Computed values

1. TaPb2 in Fddd, no. 70: PBEsol E_f 0.26 eV/atom
2. ordered ZrSnS3.5Se0.5 in Cm, no. 8: MACE-MPA-0 (machine-learned potential) E_f -0.90 eV/atom
3. Na5BiO5 in C2/m, no. 12: LDA (remark: doubtful: it includes the strain energy of another functional's geometry) E_f -1.64 eV/atom
4. Ir3Au in I4/mmm: SCAN (remark: doubtful: it includes the strain energy of another functional's geometry) E_f 0.42 eV/atom
5. Lu4ScIn5 in P4/mmm, no. 123: r²SCAN E_f -0.51 eV/atom
6. ordered Ge0.5Si0.5O2 in F-43m, no. 216: HSE06 E_f -2.25 eV/atom
7. ordered Mg0.2Hg0.4Zn0.4Te in C2221, no. 20: HSE06 E_f -0.55 eV/atom
8. VPO5 in P4/nmm, no. 129, P4/n before relaxation: PBEsol E_f -2.31 eV/atom; vs observed: VPO5 (phase not stated): formation enthalpy -1658.5 kJ/mol (298 K)
9. Cs2LiCoC6N6 in Fm-3m, no. 225: WC (remark: doubtful: it includes the strain energy of another functional's geometry) E_f -0.17 eV/atom
10. Zr4Ti4CuAg3 in I4mm, no. 107: rVV10 E_f -0.06 eV/atom
11. ordered Mg0.5Hg0.25Zn0.25Se0.25Te0.75 in P1, no. 1: mBEEF (remark: doubtful: it includes the strain energy of another functional's geometry) E_f -0.75 eV/atom
12. CaNiSi3 in Cmmm, no. 65: r²SCAN E_f -0.49 eV/atom
13. Sn4PbSi3 in Amm2, no. 38: MACE-MPA-0 (machine-learned potential) E_f 0.21 eV/atom
14. MoPd2Cu in Fmmm, no. 69: MACE-MPA-0 (machine-learned potential) E_f 0.02 eV/atom
15. Sc2TaC2 in C2/c, no. 15: HSE06 E_f -0.75 eV/atom
16. ZnSnSe in P3m1, no. 156: RPA@r2SCAN E_f -0.20 eV/atom